DFT results

## Zr4GaSnN2 (P-6m2), neutral Zr-on-Ga antisite defect, supercell of 32 atoms
HSE06 results
density of states N(E) averaged over approximately E_F ± 0.4 eV: 0.372 states/eV per atom